Calculated properties

Compound, Symmetry, Theory, Result
PbBe15O16, P3, r²SCAN, calculated bandgap energy 4.27 eV
Lu5Y5Pt8Cu2Sn2Sb8, "I-4, #82", r²SCAN, B0 104 GPa